[HSE06] SiO₂-on-silicon system with (110) substrate orientation, Si atom (bonded to 4 Si at 2.35 to 2.36 Å; 2.5 Å from the defect's centre; 8.4 Å into the Si from the interface) at interstitial H (charge -1; 8.2 Å into the Si from the interface) in a stack (remark: one small model of the interface): silicon partial atomic charge (IAO scheme, ground state) = 0.02 e